Computed values

HSE06 with spin–orbit coupling gives holes in KMgH3 (Pm-3m) a Seebeck coefficient S at T = 600 K and doping concentration 1e+18 cm⁻³ of 651 μV K⁻¹, a Seebeck coefficient S at T = 600 K and doping concentration 1e+19 cm⁻³ of 453 μV K⁻¹, a Seebeck coefficient S at T = 600 K and doping concentration 1e+20 cm⁻³ of 260 μV K⁻¹ and a Seebeck coefficient S at T = 600 K and doping concentration 1e+21 cm⁻³ of 101 μV K⁻¹.
HSE06 predicts that conduction electrons in NdN (Fm-3m, No. 225) has a Seebeck coefficient S at T = 600 K and doping concentration 1e+18 cm⁻³ of -470 μV K⁻¹, a Seebeck coefficient S at T = 600 K and doping concentration 1e+19 cm⁻³ of -304 μV K⁻¹ and a Seebeck coefficient S at T = 600 K and doping concentration 1e+20 cm⁻³ of -132 μV K⁻¹.
r²SCAN with spin–orbit coupling gives conduction electrons in Nd<sub>2</sub>O<sub>2</sub>(O<sub>2</sub>) (C2/m, No. 12) a Seebeck coefficient S at T = 600 K and doping concentration 1e+18 cm⁻³ of -682 μV K⁻¹, a Seebeck coefficient S at T = 600 K and doping concentration 1e+19 cm⁻³ of -484 μV K⁻¹, a Seebeck coefficient S at T = 600 K and doping concentration 1e+20 cm⁻³ of -292 μV K⁻¹ and a Seebeck coefficient S at T = 600 K and doping concentration 1e+21 cm⁻³ of -131 μV K⁻¹.
HSE06 with spin–orbit coupling predicts that conduction electrons in BaSO<sub>4</sub> (Pnma, No. 62) has a Seebeck coefficient S at T = 600 K and doping concentration 1e+18 cm⁻³ of -491 μV K⁻¹, a Seebeck coefficient S at T = 600 K and doping concentration 1e+19 cm⁻³ of -296 μV K⁻¹, a Seebeck coefficient S at T = 600 K and doping concentration 1e+20 cm⁻³ of -124 μV K⁻¹ and a Seebeck coefficient S at T = 600 K and doping concentration 1e+21 cm⁻³ of -64 μV K⁻¹.
HSE06 with spin–orbit coupling gives positive charge carriers (holes) in Ge<sub>4</sub>Se<sub>3</sub>S (P-1, No. 2) a Seebeck coefficient S at T = 600 K and doping concentration 1e+18 cm⁻³ of 644 μV K⁻¹, a Seebeck coefficient S at T = 600 K and doping concentration 1e+19 cm⁻³ of 447 μV K⁻¹, a Seebeck coefficient S at T = 600 K and doping concentration 1e+20 cm⁻³ of 258 μV K⁻¹ and a Seebeck coefficient S at T = 600 K and doping concentration 1e+21 cm⁻³ of 102 μV K⁻¹.
r²SCAN with spin–orbit coupling gives conduction electrons in ZnBeSe<sub>2</sub> (P-4m2, No. 115) a Seebeck coefficient S at T = 600 K and doping concentration 1e+18 cm⁻³ of -516 μV K⁻¹, a Seebeck coefficient S at T = 600 K and doping concentration 1e+19 cm⁻³ of -328 μV K⁻¹, a Seebeck coefficient S at T = 600 K and doping concentration 1e+20 cm⁻³ of -182 μV K⁻¹ and a Seebeck coefficient S at T = 600 K and doping concentration 1e+21 cm⁻³ of -85 μV K⁻¹.
r²SCAN with spin–orbit coupling predicts that electrons in PtGe2Te2Se2 (C2/m) (remark: The undoped crystal's own electrons and holes change the coefficient by 10 μV/K or more up to 10¹⁸ per cm³ at 300 K, up to 10¹⁹ at 600 K and up to 10²⁰ at 900 K, and the second set's often at heavier doping and lower temperature too. Those values hang on the gap, and on giving electrons and holes the same relaxation time. r2SCAN usually makes a gap too narrow. HSE06 gives these bands a gap of 0.40 eV) has a Seebeck coefficient S at T = 600 K and doping concentration 1e+18 cm⁻³ of -62 μV K⁻¹, a Seebeck coefficient S at T = 600 K and doping concentration 1e+19 cm⁻³ of -177 μV K⁻¹, a Seebeck coefficient S at T = 600 K and doping concentration 1e+20 cm⁻³ of -189 μV K⁻¹ and a Seebeck coefficient S at T = 600 K and doping concentration 1e+21 cm⁻³ of -87 μV K⁻¹.
r²SCAN with spin–orbit coupling predicts that positive charge carriers (holes) in PbZrS<sub>3</sub> (Pnma, No. 62) has a Seebeck coefficient S at T = 600 K and doping concentration 1e+18 cm⁻³ of 657 μV K⁻¹, a Seebeck coefficient S at T = 600 K and doping concentration 1e+19 cm⁻³ of 459 μV K⁻¹, a Seebeck coefficient S at T = 600 K and doping concentration 1e+20 cm⁻³ of 265 μV K⁻¹ and a Seebeck coefficient S at T = 600 K and doping concentration 1e+21 cm⁻³ of 95 μV K⁻¹.
HSE06 with spin–orbit coupling gives conduction electrons in BaAu<sub>2</sub>S<sub>2</sub> (I4<sub>1</sub>/amd, No. 141) a Seebeck coefficient S at T = 600 K and doping concentration 1e+18 cm⁻³ of -560 μV K⁻¹, a Seebeck coefficient S at T = 600 K and doping concentration 1e+19 cm⁻³ of -363 μV K⁻¹, a Seebeck coefficient S at T = 600 K and doping concentration 1e+20 cm⁻³ of -178 μV K⁻¹ and a Seebeck coefficient S at T = 600 K and doping concentration 1e+21 cm⁻³ of -59 μV K⁻¹.
HSE06 with spin–orbit coupling predicts that electrons in chalcopyrite ZnGeP2 (I-42d) has a Seebeck coefficient S at T = 600 K and doping concentration 1e+18 cm⁻³ of -602 μV K⁻¹, a Seebeck coefficient S at T = 600 K and doping concentration 1e+19 cm⁻³ of -405 μV K⁻¹, a Seebeck coefficient S at T = 600 K and doping concentration 1e+20 cm⁻³ of -224 μV K⁻¹ and a Seebeck coefficient S at T = 600 K and doping concentration 1e+21 cm⁻³ of -106 μV K⁻¹.
HSE06 with spin–orbit coupling gives conduction electrons in Zn<sub>3</sub>(BO<sub>3</sub>)<sub>2</sub> (P-1, No. 2) a Seebeck coefficient S at T = 600 K and doping concentration 1e+18 cm⁻³ of -483 μV K⁻¹, a Seebeck coefficient S at T = 600 K and doping concentration 1e+19 cm⁻³ of -288 μV K⁻¹ and a Seebeck coefficient S at T = 600 K and doping concentration 1e+20 cm⁻³ of -117 μV K⁻¹.
HSE06 with spin–orbit coupling gives conduction electrons in LuAuSi (P-6m2, No. 187) a Seebeck coefficient S at T = 600 K and doping concentration 1e+18 cm⁻³ of -15 μV K⁻¹, a Seebeck coefficient S at T = 600 K and doping concentration 1e+19 cm⁻³ of -16 μV K⁻¹, a Seebeck coefficient S at T = 600 K and doping concentration 1e+20 cm⁻³ of -18 μV K⁻¹ and a Seebeck coefficient S at T = 600 K and doping concentration 1e+21 cm⁻³ of -31 μV K⁻¹.
r²SCAN with spin–orbit coupling gives positive charge carriers (holes) in Tl<sub>2</sub>CS<sub>3</sub> (C2/c, No. 15) a Seebeck coefficient S at T = 600 K and doping concentration 1e+18 cm⁻³ of 769 μV K⁻¹, a Seebeck coefficient S at T = 600 K and doping concentration 1e+19 cm⁻³ of 571 μV K⁻¹, a Seebeck coefficient S at T = 600 K and doping concentration 1e+20 cm⁻³ of 374 μV K⁻¹ and a Seebeck coefficient S at T = 600 K and doping concentration 1e+21 cm⁻³ of 183 μV K⁻¹.
r²SCAN with spin–orbit coupling gives conduction electrons in Sr<sub>2</sub>AgSbO<sub>6</sub> (P2<sub>1</sub>/c, No. 14) (remark: The undoped crystal's own electrons and holes change the coefficient by 10 μV/K or more up to 10¹⁸ per cm³ at 900 K, and the second set's often at heavier doping and lower temperature too. Those values hang on the gap, and on giving electrons and holes the same relaxation time. r2SCAN usually makes a gap too narrow. HSE06 gives these bands a gap of 2.50 eV) a Seebeck coefficient S at T = 600 K and doping concentration 1e+18 cm⁻³ of -800 μV K⁻¹, a Seebeck coefficient S at T = 600 K and doping concentration 1e+19 cm⁻³ of -602 μV K⁻¹, a Seebeck coefficient S at T = 600 K and doping concentration 1e+20 cm⁻³ of -403 μV K⁻¹ and a Seebeck coefficient S at T = 600 K and doping concentration 1e+21 cm⁻³ of -204 μV K⁻¹.
r²SCAN with spin–orbit coupling gives positive charge carriers (holes) in Ti<sub>3</sub>Ni<sub>4</sub>Bi<sub>2</sub>Sb<sub>2</sub> (I-42m, No. 121) (remark: The undoped crystal's own electrons and holes change the coefficient by 10 μV/K or more up to 10¹⁹ per cm³ at 600 K and up to 10²⁰ at 900 K, and the second set's often at heavier doping and lower temperature too. Those values, of which some even have their sign reversed, hang on the gap, and on giving electrons and holes the same relaxation time. HSE06 gives these bands a gap of 0.63 eV) a Seebeck coefficient S at T = 600 K and doping concentration 1e+18 cm⁻³ of 276 μV K⁻¹, a Seebeck coefficient S at T = 600 K and doping concentration 1e+19 cm⁻³ of 439 μV K⁻¹, a Seebeck coefficient S at T = 600 K and doping concentration 1e+20 cm⁻³ of 256 μV K⁻¹ and a Seebeck coefficient S at T = 600 K and doping concentration 1e+21 cm⁻³ of 107 μV K⁻¹.
r²SCAN with spin–orbit coupling predicts that positive charge carriers (holes) in CsNdO<sub>2</sub> (P6<sub>3</sub>/mmc, No. 194) has a Seebeck coefficient S at T = 600 K and doping concentration 1e+18 cm⁻³ of 846 μV K⁻¹, a Seebeck coefficient S at T = 600 K and doping concentration 1e+19 cm⁻³ of 648 μV K⁻¹, a Seebeck coefficient S at T = 600 K and doping concentration 1e+20 cm⁻³ of 450 μV K⁻¹ and a Seebeck coefficient S at T = 600 K and doping concentration 1e+21 cm⁻³ of 258 μV K⁻¹.